When BiSbSiO5 in Cm, #8 is calculated with DFT-r2SCAN, the volume is 13.8 A^3/atom.
When InGa5ScP7 in R3m, #160 is calculated with DFT-r2SCAN, the lowest optical phonon frequency at Γ (imaginary shown as negative) is 26.02 cm⁻¹.
When ScOBr in Imma, #74 is calculated with HSE06+D3(BJ), the lowest optical phonon frequency at Γ (imaginary shown as negative) is 45.49 cm⁻¹.
When PtRh in R-3m, #166 is calculated with DFT (LDA) (remark: without LO-TO splitting), the highest Γ-point phonon frequency is 236 cm⁻¹.
We ran SG4 on Rb2CsNbSe4 in I-42m and found that its elastic stiffness c11 is 20.00 GPa, its elastic stiffness c12 is 9.72 GPa, its elastic stiffness c13 is 11.12 GPa, its elastic stiffness c33 is 9.80 GPa and its elastic stiffness c44 is 2.25 GPa.
When Li5PTe in P4/mmm, #123 is calculated with MS0, the volume is 16.6 A^3/atom.
We ran vdW-DF-cx on ordered Cd0.25Hg0.25Zn0.5Se in P-42m, #111 and found that its hole effective mass mh* harmonically averaged over directions is 0.112 m₀.
In the lab, ZnO (wurtzite, P63mc) shows a band gap of 3.2 eV. When ZnO in P3m1 is calculated with QSGW, the computed bandgap is 3.84 eV.
We ran DFT-r2SCAN on K2Bi2O5 in P1, #1 and found that its computed bandgap is 2.35 eV.
We ran r²SCAN+D3(BJ) on TiSb2O6F2 in P-3, #147 (remark: doubtful) and found that its me* is 1.50 m₀.
We ran PET-MAD-S 1.6 (machine-learned potential) on Hf3ZnAl2 in P4/mmm, #123 and found that its lowest optical phonon frequency at Γ (imaginary shown as negative) is 79.21 cm⁻¹.
When LiZnAsO4 in I-4, #82 is calculated with DFT-r2SCAN, the formation enthalpy is -1.77 eV/atom.